DFT results

When an O atom (in HMoO3; bonded to H and Mo; accepting an H bond from O, donating an H bond to O) of the adsorbed product of the step O-MoO2Cl* + H2O → O-MoO2(OH)* + HCl (earlier: MoO2Cl2 binds at O-H and loses Cl as HCl) on a-InGaZnO4 (6.9 OH/nm²) (at a coverage of 0.86/nm²) is calculated with r²SCAN ΔSCF on r²SCAN+rVV10 geometries (remark: not checked against measurements; one small patch, and a learned potential made the glass; the surface is metastable, as it has a lower form; the product may have lower forms), the ΔEB(O 1s) relative to Mo-bonded O in MoO2Cl2 gas is -1.92 eV, the O 1s BE shift, initial-state part (reference: O bonded to Mo in gas-phase MoO2Cl2) is -1.26 eV and the electronic relaxation part of the oxygen 1s XPS shift, referenced to O attached to Mo in MoO2Cl2 vapour is -0.66 eV.